Compound & Case & Method & Remark & Energy above the lowest structure found for this film [meV per cation] \\
\hline
a free-standing (011) film of 12 cation layers cut from polar orthorhombic (Pca21) HfO2 & polar axis c, bare & r2SCAN+rVV10 & not checked against measurements; includes the effect of the field from its faces' net charge; it may have no barrier to the lower form; only metastable & 70 \\